DFT results

Fe on Ga's site with added H near the interface of amorphous Al2O3 on amorphous InGaZnO4, 2.3 Å into the amorphous InGaZnO4 from interface 1 by HSE06 (remark: one site in one model; this method missed its lab check) → isotropic Fe-57 hyperfine coupling of the atom with the most spin (charge state +2) -19.8 MHz